Calculated properties

We ran transition-state theory on r²SCAN+rVV10 on the reaction OH* + HexSH → C6H13S* + H2O (HexSH = hexanethiol) on a-HfO2 with a surface OH coverage of 6.7 per nm² (10 Pa gas pressure, 1.19 nm² cell) (remark: not checked against measurements; one patch of a glass that a learned potential made) and found that its Arrhenius activation energy of desorption of the gaseous product (250 °C) is 0.77 eV, its log10 of the prefactor of desorption of the gaseous product in s⁻¹ (250 °C) is 16.4 and its log10 of the rate constant of desorption of the gaseous product in s⁻¹ (250 °C) is 9.0.
We ran r²SCAN on C on O's site in α-quartz SiO2 (space group P3221) (charge -2) and found that its Bader charge of Si (one atom 4.5 Å from the defect's centre) is 3.17 e.
We ran LAK ΔSCF on r²SCAN geometries on an In atom (with a share of the trapped electrons; neighbours O at 2.07, 2.11, 2.20, 2.23 and 2.32 Å; nearest metal In at 2.76 Å; 2.04 Å from the defect) at an O vacancy (charge 0; the missing O was bonded to 3 In; nearest metals In at 1.8 Å, In at 2.0 Å, In at 2.6 Å, Ga at 3.4 Å and Ga at 4.0 Å) in amorphous indium gallium zinc oxide with an atomic ratio of In:Ga:Zn = 1:2:1 (remark: not checked against measurements; a learned potential made the glass; includes a lasting rearrangement of the glass) and found that its core-level In 3d binding-energy shift (relative to its element's mean in the defect-free film) is -1.00 eV.
When a freestanding Hf0.5Zr0.5O2 membrane with (101) faces and 5 cation layers, derived from the tetragonal P42/nmc polymorph (indexed with a = 3.6 Å, b = 3.6 Å, c = 5.2 Å, alternating Hf/Zr planes, (2×1) surface cell, unpassivated) is calculated with one-shot HSE06 on r²SCAN+rVV10 orbitals and geometries (remark: this method missed its lab check; the k-mesh can miss a band edge), the ionisation energy (from the bulk band edge, mean of both faces) is 8.34 eV.
We ran optB88-vdW//rev-vdW-DF2 on SiH3I* → SiH2I* + H* on the Si/Ti-terminated C54-TiSi2(131) surface (lattice parameters a < b < c) (remark: the same calculation in rev-vdW-DF2 missed its lab check; it probably has a faster way to split) and found that its activation barrier from the adsorbed reactant is 0.04 eV and its energy of the transition state relative to the gas-phase reactant is -1.66 eV.
When Ta at an interstitial site in zinc-blende boron phosphide is calculated with r²SCAN with HSE06 band edges (remark: a lower state may be missing; such peaks were too low in GaN), the emission peak if radiative (hole capture at charge 0) is 1.14 eV.
We ran HSE on a P-for-Ga substitution in zinc-blende gallium arsenide (net magnetization 1 μB (q = +1), 0 μB (q = 0), metastable geometry for q = 0) (remark: the same atoms are lower as another defect) and found that its mass-weighted displacement ΔQ between the charge states (+1/0) is 2.00 amu^½ Å and its largest displacement of an atom between the charge states (+1/0) is 0.08 Å.
When a Ga atom (bonded to 4 O at 1.79 to 1.87 Å) in a-InGaZnO4 at a low density of 4.75 g/cm³ (non-defective cell, melt-quench realization 4) is calculated with HSE06 on r²SCAN geometries (remark: such values missed their lab check; a learned potential made the glass; the sign means little, as η is near 1), the quadrupole coupling C_Q of ⁷¹Ga is -17.3 MHz.
We ran GGA-PBEsol on the (11-20) 180° domain wall in wurtzite ZnO (armchair inversion domain boundary, -3% biaxial strain perpendicular to the c axis) (remark: not checked against measurements) and found that its wall energy is 224.9 mJ/m², its barrier for the whole wall to move one step is 192.5 mJ/m² and its change in polarization across the wall is 197.4 μC/cm².
When monomeric trimethylaluminum on bare NiAl(110) (1.08 intact molecules per nm²) is calculated with rev-vdW-DF2 (remark: the same calculation in r2SCAN+rVV10 missed its lab check), the adsorption energy (against half a free Al2Me6 molecule) is -0.46 eV.
When orthorhombic Ba2Bi3 (space group Immm) (r2SCAN-optimized geometry with lattice parameters a < b < c) is calculated with GGA-PBEsol (remark: without dispersion, so weakly bound layers or chains may lie too far apart), the ballistic conductance per area (across the (001) plane) is 0.0786 ×10¹⁵ S/m², the ballistic conductance per area (across the (100) plane) is 0.214 ×10¹⁵ S/m², the ballistic conductance per area (across the (010) plane) is 0.449 ×10¹⁵ S/m², the ballistic conductance per area (across the (110) plane) is 0.310 ×10¹⁵ S/m², the ballistic conductance per area (across the (101) plane) is 0.201 ×10¹⁵ S/m² and the ballistic conductance per area (across the (011) plane) is 0.363 ×10¹⁵ S/m².
When an O atom (neighbours Ga at 1.82 Å (which has 4 O), Ga at 1.91 Å (4 O), Ga at 2.05 Å (5 O); 1.87 Å from the defect) at an O vacancy (charge +1; the missing O was bonded to 3 Ga; nearest metals Ga at 1.7 Å, Ga at 2.0 Å, Ga at 2.3 Å, Ga at 3.3 Å and Ga at 3.3 Å) in amorphous Ga2O3 is calculated with r²SCAN (remark: not checked against measurements; a learned potential made the glass; this form is never the stable one in HSE06), the isotropic ¹⁷O hyperfine coupling is -58.8 MHz, the principal ¹⁷O hyperfine value (smallest in size) is -47.4 MHz, the principal ¹⁷O hyperfine value (middle in size) is -47.7 MHz and the principal ¹⁷O hyperfine value (largest in size) is -81.3 MHz.